First-principles data

formula; space group; case; theory; remark; distance between the Fe-Fe neighbours that the load stretches most (at 0% tensile strain) [Å]; distance between the Fe-Fe neighbours that the load stretches most (at 1% tensile strain) [Å]; distance between the Fe-Fe neighbours that the load stretches most (at 2.5% tensile strain) [Å]; distance between the Fe-Fe neighbours that the load stretches most (at 5% tensile strain) [Å]
Al1 Fe1; Pm-3m; in tension along [100], other stresses relaxed; r²SCAN; "a lower, probably false magnetic state was set aside; run without spin, though a magnetic state lies lower at the highest stress"; 2.840; 2.868; 2.911; 2.982